Simulation summary

Calculations on Mg2(AsO4)F in Cc, No. 9 with HSE06 yield an electronic part of the relative permittivity (εel) of 2.58, a RI of 1.61, a birefringence Δn of 0.027, a R (below Eg) of 0.054 and an electronic polarizability of 7.69 Å³ per formula unit.

Calculations on TmCrO4 in I4122 with HSE06 yield an electronic part of the relative permittivity (εel) of 4.13, a RI of 2.03, a birefringence Δn of 0.223, a R (below Eg) of 0.116 and an electronic polarizability of 9.25 Å³ per formula unit.